{"compound": "Os3NiSb3As5", "space_group": "Pm", "method": "PET-OMat-S (machine-learned potential)", "enthalpy of formation [eV/atom]": -0.10}
{"compound": "monoclinic CdMnSSe", "space_group": "#8", "method": "SevenNet-l3i5 (machine-learned potential)", "remark": "doubtful", "enthalpy of formation [eV/atom]": -0.56}
{"compound": "Pd2GeSi", "space_group": "P21/m", "method": "DFT-PBEsol", "enthalpy of formation [eV/atom]": -0.56}
{"compound": "hexagonal ScIn3C3", "space_group": "#187", "method": "DFT (LDA)", "enthalpy of formation [eV/atom]": 0.99}